First-principles data

NbSb2 in C2/m by r²SCAN -> α_s (opaque sample) 51 %, daylight transmission at 10 nm thickness 20 %, energy width ΔE of the hyperbolic window 0.00 eV, mean imaginary dielectric constant ε₂ due to interband transitions at wavelengths of 800 to 2500 nm 17
Hf₃Pd₂Cu in P4/mmm by r²SCAN -> minimum Hf–Cu interatomic distance 2.81 Å, minimum Hf–Pd interatomic distance 2.85 Å
Rb3TlU2Te6 in C2/m by r²SCAN+rVV10 -> calculated lowest direct bandgap 0.57 eV, calculated energy gap including spin-orbit interaction 0.47 eV
AsS₂ in C2 by r²SCAN+rVV10 -> b-axis hole mass m_h,b 0.45 m_0, hole eff. mass (a direction) 0.50 m_0, m_h* (⊥ ab plane) 5.8 m_0
CsRb₂Np₃S₈ in R3m by r²SCAN+rVV10 shifted to the HSE06 gap -> zero-frequency electronic refractive index 2.30, electronic part of the relative permittivity (ε_el) 5.27, n(589 nm) 2.48, double refraction at long wavelengths 0.309, birefringence Δn at 589 nm 0.424, absorption threshold for vertical transitions at α = 1 μm⁻¹ 1.58 eV
Bi₆Zn₂Ru₈O₂₇ in C2 by HSE06 -> calculated E_g 1.0 eV
Rb3Cu2MgBr9 in P-3m1 by HSE06 -> maximum absolute local magnetic moment on Cu (atomic-sphere integration) 0.45 μB, maximum absolute local magnetic moment on Br (atomic-sphere integration) 0.13 μB
La₂CrC₂ in C2/m by r²SCAN -> maximum local spin magnetic moment μ_spin within a sphere 0.61 μB